Simulation summary

| crystal | system | theory | remark | isotropic hyperfine parameter a(⁶⁹Ga) [MHz] | ⁶⁹Ga anisotropic hyperfine parameter b (A∥ = a + 2b) [MHz] |
|---|---|---|---|---|---|
| hexagonal GaN | Ga-site Sb, charge +1, spin 1/2, about C3v symmetry, nucleus: Ga with 4 N at 1.94 to 1.98 Å, 7.34 Å from the atom with the most spin | HSE06 | the isotropic part lacks core polarization | 7.21 | 0.25 |